DFT-LDA run on tetragonal (P42/nmc) ZrO2, clamped to the polar phase's (001) plane at +1% biaxial strain, in its own lowest orientation (remark: not checked against measurements) finished: shortest edge of the pseudocubic cell = 5.001 Å, middle edge of the pseudocubic cell = 5.066 Å, longest edge of the pseudocubic cell = 5.266 Å
r2SCAN+rVV10 run on monoclinic (P21/c) Hf0.5Zr0.5O2 with Er on 12.5% of the cation sites and compensating vacancies on 3.12% of the O sites, stress-free, one quasi-random Hf14Zr14Er4O62 cell (remark: not checked against measurements) finished: shortest edge of the pseudocubic cell = 5.155 Å, middle edge of the pseudocubic cell = 5.216 Å, longest edge of the pseudocubic cell = 5.308 Å
HSE06 hybrid DFT run on monoclinic (P21/c) ZrO2 with Al on 6.25% of the cation sites, Si on 3.12% of the cation sites and compensating vacancies on 1.56% of the O sites, stress-free, one quasi-random Zr29Al2SiO63 cell (remark: not checked against measurements) finished: shortest edge of the pseudocubic cell = 5.123 Å, middle edge of the pseudocubic cell = 5.135 Å, longest edge of the pseudocubic cell = 5.350 Å
DFT (PBEsol) run on antipolar o-phase of HfO2 with space group P 2_1/b 2_1/c 2_1/a (Pbca), in-plane cell vectors of the polar phase's (111) plane scaled by -2% biaxial strain, own orientation of lowest energy (remark: not checked against measurements) finished: shortest edge of the pseudocubic cell = 4.960 Å, middle edge of the pseudocubic cell = 5.010 Å, longest edge of the pseudocubic cell = 5.181 Å
r2SCAN meta-GGA run on polar Pca2₁ phase of Hf0.5Zr0.5O2 with 6.25 cat.% Al and compensating vacancies on 1.56% of O sites, polar-phase (111) in-plane lattice, ε∥ = -2%, this phase in its lowest-energy epitaxial orientation, single quasirandom Hf15Zr15Al2O63 supercell (remark: not checked against measurements; the best-oriented polar phase is strongly distorted) finished: shortest edge of the pseudocubic cell = 5.035 Å, middle edge of the pseudocubic cell = 5.058 Å, longest edge of the pseudocubic cell = 5.241 Å
DFT (PBEsol) run on P21/c monoclinic phase of HfO2 with Ti dopants occupying 6.25% of cation sites, fully relaxed, single Hf30Ti2O64 SQS (remark: not checked against measurements) finished: shortest edge of the pseudocubic cell = 5.080 Å, middle edge of the pseudocubic cell = 5.158 Å, longest edge of the pseudocubic cell = 5.261 Å
r2SCAN meta-GGA run on tetragonal (P42/nmc) phase of HfO2 doped with In on 6.25% of cation sites, with 1.56% of the O sites vacant for charge compensation, polar-phase (001) in-plane lattice, ε∥ = 0%, this phase in its lowest-energy epitaxial orientation, single quasirandom Hf30In2O63 supercell (remark: not checked against measurements; the tetragonal cell is distorted, and is tetragonal only on average) finished: shortest edge of the pseudocubic cell = 5.040 Å, middle edge of the pseudocubic cell = 5.093 Å, longest edge of the pseudocubic cell = 5.248 Å
HSE06 hybrid DFT run on P42/nmc HfO2 with 12.5 cation% Si layered plane by plane into adjacent cation planes normal to the polar phase's c-axis, Hf28Si4O64 periodic cell, no epitaxial constraint, relaxed lattice (remark: not checked against measurements; the tetragonal cell is distorted, and is tetragonal only on average) finished: shortest edge of the pseudocubic cell = 5.006 Å, middle edge of the pseudocubic cell = 5.007 Å, longest edge of the pseudocubic cell = 5.230 Å
r2SCAN meta-GGA run on Hf0.5Zr0.5O2 in the orthorhombic Pbcn structure with 3.12% Mn on the cation sublattice and 1.56% charge-compensating vacancies on the O sublattice, fully relaxed, single Zr16Hf15MnO63 SQS (remark: not checked against measurements) finished: shortest edge of the pseudocubic cell = 4.952 Å, middle edge of the pseudocubic cell = 5.231 Å, longest edge of the pseudocubic cell = 5.718 Å
DFT (PBEsol) run on tetragonal HfO2 in P42/nmc with Al at 12.5% and Ti at 6.25% of the cation sites and O vacancies at 3.12% of the O sites for charge neutrality, fully relaxed, single Hf26Al4Ti2O62 SQS (remark: not checked against measurements; the tetragonal cell is distorted, and is tetragonal only on average) finished: shortest edge of the pseudocubic cell = 5.014 Å, middle edge of the pseudocubic cell = 5.022 Å, longest edge of the pseudocubic cell = 5.148 Å
DFT-LDA run on monoclinic (P21/c) HfO2 with Ca on 3.12% of the cation sites and compensating vacancies on 1.56% of the O sites, clamped to the polar phase's (001) plane at +2% biaxial strain, in its own lowest orientation, one quasi-random Hf31CaO63 cell (remark: not checked against measurements) finished: shortest edge of the pseudocubic cell = 5.080 Å, middle edge of the pseudocubic cell = 5.084 Å, longest edge of the pseudocubic cell = 5.289 Å
DFT-LDA run on t-phase Hf0.5Zr0.5O2 (space group P42/nmc) with 6.25 cation% Ti, polar-phase (111) in-plane lattice, ε∥ = -3%, this phase in its lowest-energy epitaxial orientation, single quasirandom Hf15Zr15Ti2O64 supercell (remark: not checked against measurements; the tetragonal cell is distorted, and is tetragonal only on average) finished: shortest edge of the pseudocubic cell = 5.056 Å, middle edge of the pseudocubic cell = 5.062 Å, longest edge of the pseudocubic cell = 5.184 Å